Computed values

LDA run on Rb₂Na₄Ag₂SO₃ in Pm finished: volume per atom = 19.8 A^3/atom
rVV10 run on CaHgO₂ in P6₃/mmc finished: hole effective mass (harmonic mean over directions) = 1.231 mₑ
HSE run on NiAu₃ in P4/mmm, -4.5% (001) biaxial strain, out-of-plane dimension fixed finished: frequency of the lowest Γ-point optical mode (negative values denote imaginary frequencies) = 93.06 cm^-1
SCAN+rVV10 run on YScCuAg in P4mm finished: DOS near EF (about ±0.2 eV) = 0.597 states/eV per atom, ⟨vF⟩ = 4.678 10⁵ m/s